{"compound": "monoclinic Ba3ZrO5 (barium zirconium oxide)", "space_group": "C2/c, no. 15", "method": "r²SCAN", "mean atomic volume [Å³ per atom]": 18.1}